Calculated properties

wurtzite gallium nitride (space group P63mc), aluminum–calcium complex (Al_Ga–Ca_Ga), charge -1 by r2SCAN meta-GGA (remark: such values missed their lab check) -> initial-state chemical shift of the nitrogen 1s binding energy for one atom 3.5 Å from the centre of the defect, referenced to the perfect lattice -0.18 eV, initial-state chemical shift of the nitrogen 1s binding energy for one atom 3.7 Å from the centre of the defect, referenced to the perfect lattice -1.39 eV